Simulation summary

At the r2SCAN meta-GGA level, tetragonal Cs2PoBrCl5 (I4mm) shows an average ε∞ of 3.107, a zero-frequency electronic refractive index (directional average) of 1.763 and a linear birefringence (e-ray index minus o-ray index) of 0.037.
According to SevenNet-0 (machine-learned potential), tetragonal NiCo2Y3 (P4/mmm) has a V/N of 19.1 Å³/atom.
At the HSE06 hybrid DFT level, CsCuSi2 (P42/mmc) shows a V/N of 50.3 Å³/atom.
According to r2SCAN meta-GGA, tetragonal Ga3CuSb2Se2 (P-4m2) (cell parameters taken from CuGa3As2Se2) (remark: without LO-TO splitting) has a top zone-centre optical mode of 283 cm^-1.
At the DFT (PBEsol) level, Al5As2Sb3 (R-3m) (-1% biaxial strain in the (11-20) plane) shows a wavenumber of the lowest-lying optical phonon at the Brillouin zone centre (negative if imaginary) of 48.32 cm^-1.
At the PET-OMAD-S (machine-learned potential) level, tetragonal Ga2NbMg (P4/mmm) (cell parameters taken from MgZrGa2) (remark: without LO-TO splitting) shows a top zone-centre optical mode of 273 cm^-1.
At the PET-OMat-S (machine-learned potential) level, trigonal Au2ScYGe2 (P3m1) shows a V/N of 20.1 Å³/atom.
According to r2SCAN meta-GGA, VIr3 (Pm-3m) has a wavenumber of the lowest-lying optical phonon at the Brillouin zone centre (negative if imaginary) of 119.3 cm^-1.